r²SCAN run on TaRh6In5 in Cmmm finished: number of 5d electrons per tantalum atom in filled states = 3.6, occupied Ta 5d band center relative to the Fermi level = -3.66 eV, number of 4d electrons per rhodium atom in filled states = 8.4, occupied Rh 4d band center relative to the Fermi level = -2.78 eV, number of 5s electrons per indium atom in filled states = 1.0, occupied In 5s band center relative to the Fermi level = -7.10 eV
r²SCAN run on YIr2AlB in Cmcm finished: DOS(EF) (with SOC) = 0.38 per eV per atom, atomization energy per atom with SOC = 6.20 eV atom⁻¹